Simulation summary

Task: estimate the r2SCAN result for an In atom (bonded to 4 O and 1 H; to 5 O without the defect; 2.03 Å from the defect) at an O vacancy holding one H (charge +1; as H on metal; the missing O was bonded to 4 In; nearest metals In at 2.0 Å, In at 2.1 Å, In at 2.2 Å, In at 2.8 Å and In at 3.7 Å) in amorphous In-Ga-Zn oxide (In:Ga:Zn = 4:1:1) (remark: such values missed their lab check, which had only other elements; a learned potential made the glass).
Answer: C_Q(¹¹⁵In) 298 MHz and η (EFG) 0.12

Q: What does LAK on r2SCAN geometries give for an In atom (bonded to 6 O at 2.14 to 2.33 Å) in amorphous In-Ga-Zn oxide (In:Ga:Zn = 5:1:6) (defect-free, quenched sample 2) (remark: such values missed their lab check, which had only other elements; a learned potential made the glass; the sign means little, as η is near 1)?
A: The C_Q(¹¹⁵In) is 160 MHz.

Task: estimate the LAK on r2SCAN geometries result for an In atom (bonded to 5 O; to 6 O without the defect; 2.52 Å from the defect) at an O vacancy (charge +2; the missing O was bonded to 2 In and 2 Zn; nearest metals Zn at 2.1 Å, In at 2.3 Å, In at 2.5 Å, Zn at 3.0 Å and Zn at 3.1 Å) in amorphous oxide of In and Zn in the atomic ratio 1:1 (remark: such values missed their lab check, which had only other elements; a learned potential made the glass).
Answer: C_Q(¹¹⁵In) 247 MHz

Task: estimate the r2SCAN result for an In atom (with a share of the trapped electrons; neighbours O at 2.10, 2.20, 2.20 and 2.41 Å; nearest metal Zn at 2.58 Å; 4.55 Å from the defect) at interstitial H (charge -1; as a hydroxyl; nearest metals Zn at 2.4 Å, Zn at 2.5 Å, Zn at 2.7 Å, In at 3.2 Å and Ga at 3.3 Å) in low-density amorphous structure of InGaZnO4 at 5.53 grams per cubic centimetre (remark: such values missed their lab check, which had only other elements; a learned potential made the glass; it may ionize in a larger cell; metals trap two of the electrons, and in HSE06 such forms are almost never as stable as charge +1; includes a lasting rearrangement of the glass).
Answer: C_Q(¹¹⁵In) -256 MHz and η (EFG) 0.83

Q: What does r2SCAN give for an In atom (bonded to 6 O; 3.28 Å from the defect) at interstitial H (charge +1; as a hydroxyl; nearest metals In at 2.4 Å, In at 2.7 Å, In at 2.8 Å, In at 2.9 Å and In at 3.3 Å) in amorphous oxide of In and Zn in the atomic ratio 2:1 (remark: such values missed their lab check, which had only other elements; a learned potential made the glass; the sign means little, as η is near 1)?
A: The C_Q(¹¹⁵In) is 172 MHz and the η (EFG) is 0.98.

Task: estimate the HSE06 on r2SCAN geometries result for an In atom (bonded to 6 O; 2.62 Å from the defect) at interstitial H (charge -1; as a hydroxyl; nearest metals In at 2.6 Å, In at 2.6 Å, In at 2.6 Å, In at 2.8 Å and In at 3.1 Å) in amorphous In-Ga oxide (In:Ga = 3:1) (remark: such values missed their lab check, which had only other elements; a learned potential made the glass; it may ionize in a larger cell; metals trap two of the electrons, and in HSE06 such forms are almost never as stable as charge +1; includes a lasting rearrangement of the glass).
Answer: C_Q(¹¹⁵In) -155 MHz

Q: What does LAK on r2SCAN geometries give for an In atom (bonded to 5 O; to 6 O without the defect; 2.32 Å from the defect) at an O vacancy holding two H (charge +2; as one H on metal and a hydroxyl; the missing O was bonded to 3 In; nearest metals In at 1.9 Å, In at 2.1 Å, In at 2.3 Å, In at 3.1 Å and Ga at 3.3 Å) in a-In–Ga–Zn–O with cation ratio In:Ga:Zn = 2:1:1 (remark: such values missed their lab check, which had only other elements; a learned potential made the glass)?
A: The C_Q(¹¹⁵In) is 210 MHz.

Task: estimate the HSE06 on r2SCAN geometries result for an In atom (bonded to 5 O; to 6 O without the defect; 3.74 Å from the defect) at interstitial H (charge -1; as a hydroxyl; nearest metals In at 2.6 Å, In at 2.7 Å, In at 2.7 Å, In at 2.8 Å and In at 2.9 Å) in amorphous In2O3 (remark: such values missed their lab check, which had only other elements; a learned potential made the glass; it may ionize in a larger cell; metals trap two of the electrons, and in HSE06 such forms are almost never as stable as charge +1).
Answer: C_Q(¹¹⁵In) 271 MHz

Q: What does HSE06 on r2SCAN geometries give for an In atom (bonded to 6 O; to 5 O without the defect; 3.93 Å from the defect) at interstitial H (charge -1; as H on metal; nearest metals In at 1.9 Å, In at 1.9 Å, Zn at 3.5 Å, Zn at 3.5 Å and In at 3.6 Å) in a-In–Ga–Zn–O with cation ratio In:Ga:Zn = 4:2:3 (remark: such values missed their lab check, which had only other elements; a learned potential made the glass; usually not the lowest form at this charge; includes a lasting rearrangement of the glass; the sign means little, as η is near 1)?
A: The C_Q(¹¹⁵In) is -102 MHz.

Task: estimate the r2SCAN result for an In atom (bonded to 6 O; 3.79 Å from the defect) at an O vacancy holding one H (charge -1; as H on metal; the missing O was bonded to 3 In; nearest metals In at 2.1 Å, In at 2.2 Å, In at 2.3 Å, In at 2.6 Å and In at 3.6 Å) in a-In–Ga–Zn–O with cation ratio In:Ga:Zn = 10:1:1 (remark: such values missed their lab check, which had only other elements; a learned potential made the glass; it may ionize in a larger cell; metals trap two of the electrons, and in HSE06 such forms are almost never as stable as charge +1).
Answer: C_Q(¹¹⁵In) -317 MHz and η (EFG) 0.79

Task: estimate the LAK on r2SCAN geometries result for an In atom (bonded to 5 O at 2.04 to 2.45 Å) in amorphous In-Ga-Zn oxide (In:Ga:Zn = 3:1:2) (defect-free, quenched sample 6) (remark: such values missed their lab check, which had only other elements; a learned potential made the glass).
Answer: C_Q(¹¹⁵In) -280 MHz

Task: estimate the HSE06 on r2SCAN geometries result for an In atom (bonded to 5 O at 2.05 to 2.32 Å) in a-In–Ga–Zn–O with cation ratio In:Ga:Zn = 1:3:2 (defect-free quenched configuration #5) (remark: such values missed their lab check, which had only other elements; a learned potential made the glass).
Answer: C_Q(¹¹⁵In) 266 MHz

Task: estimate the r2SCAN with semicore states result for an In atom (bonded to 4 O at 2.03 to 2.09 Å) in a-In–Ga–Zn–O with cation ratio In:Ga:Zn = 1:1:2 (defect-free quenched configuration #4) (remark: such values missed their lab check, which had only other elements; a learned potential made the glass).
Answer: C_Q(¹¹⁵In) 137 MHz

Task: estimate the r2SCAN with semicore states result for an In atom (bonded to 6 O at 2.13 to 2.32 Å) in amorphous oxide of In and Zn in the atomic ratio 1:3 (defect-free quenched configuration #3) (remark: such values missed their lab check, which had only other elements; a learned potential made the glass).
Answer: C_Q(¹¹⁵In) -177 MHz

Q: What does LAK on r2SCAN geometries give for an In atom (bonded to 5 O; 3.27 Å from the defect) at an O vacancy holding one H (charge -1; as H on metal; the missing O was bonded to 4 In; nearest metals In at 1.9 Å, In at 2.2 Å, In at 2.3 Å, In at 2.7 Å and Zn at 2.9 Å) in amorphous oxide of In and Zn in the atomic ratio 1:2 (remark: such values missed their lab check, which had only other elements; a learned potential made the glass; it may ionize in a larger cell; metals trap two of the electrons, and in HSE06 such forms are almost never as stable as charge +1)?
A: The C_Q(¹¹⁵In) is -204 MHz.

Task: estimate the HSE06 on r2SCAN geometries result for an In atom (bonded to 5 O at 2.07 to 2.25 Å) in amorphous In-Ga-Zn oxide (In:Ga:Zn = 2:2:1) (defect-free, quenched sample 1) (remark: such values missed their lab check, which had only other elements; a learned potential made the glass).
Answer: C_Q(¹¹⁵In) 327 MHz

Task: estimate the LAK on r2SCAN geometries result for an In atom (bonded to 5 O at 2.09 to 2.18 Å) (the lower in coupling of 2 such) in a-In–Ga–Zn–O with cation ratio In:Ga:Zn = 2:1:2 (defect-free quenched configuration #3) (remark: such values missed their lab check, which had only other elements; a learned potential made the glass).
Answer: C_Q(¹¹⁵In) 170 MHz

Task: estimate the r2SCAN with semicore states result for an In atom (bonded to 6 O at 2.13 to 2.29 Å) in amorphous In-Ga-Zn oxide (In:Ga:Zn = 3:2:1) (defect-free, quenched sample 2) (remark: such values missed their lab check, which had only other elements; a learned potential made the glass).
Answer: C_Q(¹¹⁵In) 147 MHz

Q: What does r2SCAN give for an In atom (with a share of the trapped electrons; neighbours O at 2.10, 2.11, 2.28 and 2.30 Å; nearest metal In at 2.80 Å; 2.7 Å from the defect) at interstitial H (charge -1; as a hydroxyl; nearest metals Ga at 2.4 Å, Ga at 2.6 Å, Zn at 2.6 Å, In at 2.7 Å and In at 2.8 Å) in a-In–Ga–Zn–O with cation ratio In:Ga:Zn = 5:1:3 (remark: such values missed their lab check, which had only other elements; a learned potential made the glass; it may ionize in a larger cell; metals trap two of the electrons, and in HSE06 such forms are almost never as stable as charge +1; includes a lasting rearrangement of the glass)?
A: The C_Q(¹¹⁵In) is 275 MHz and the η (EFG) is 0.38.

Task: estimate the r2SCAN result for an In atom (bonded to 6 O; 2.58 Å from the defect) at interstitial H (charge -1; as a hydroxyl; nearest metals In at 2.4 Å, In at 2.6 Å, In at 2.7 Å, In at 2.8 Å and Ga at 3.1 Å) in amorphous oxide of In and Ga in the atomic ratio 2:1 (remark: such values missed their lab check, which had only other elements; a learned potential made the glass; metals trap two of the electrons, and in HSE06 such forms are almost never as stable as charge +1).
Answer: C_Q(¹¹⁵In) 236 MHz and η (EFG) 0.59